Computed values

1. c-C5H5(a) → c-[CCHCHCHCH](a) + H(a) on Ru(10-15): harmonic transition-state theory on rev-vdW-DF2 (remark: this method missed its lab check on barriers) log10 of the forward rate constant in s⁻¹ (200 °C) 10.3, log10 of the forward rate constant in s⁻¹ (300 °C) 10.8, log10 of the forward rate constant in s⁻¹ (400 °C) 11.2, log10 of the backward rate constant in s⁻¹ (300 °C, per site at unit coverages) 6.8
2. decomposition of surface-bound CH2C(O)CHC(CH2)O to surface-bound CH2C(O)CHC(CH)O and hydrogen adatom on Mo(111): harmonic transition-state theory on r2SCAN+rVV10//rev-vdW-DF2 (remark: the same calculation in rev-vdW-DF2 missed its lab check on barriers) log10 of the forward rate constant in s⁻¹ (200 °C) 3.5, log10 of the forward rate constant in s⁻¹ (300 °C) 5.1, log10 of the forward rate constant in s⁻¹ (400 °C) 6.3, log10 of the backward rate constant in s⁻¹ (300 °C, per site at unit coverages) 4.0